Calculated properties

Na3SbS2Se2 in #42 / DFT-PBEsol / hole mass (harmonic mean over directions) 0.744 m_e / shear modulus (Hill average) 9.80 GPa / Young's modulus (Hill average) 25.49 GPa / Poisson's ratio (Hill average) 0.301 / longitudinal speed of sound in a polycrystal 3.116 km/s
SnAl2Te in #122 / mTASK / hole mass (harmonic mean over directions) 0.433 m_e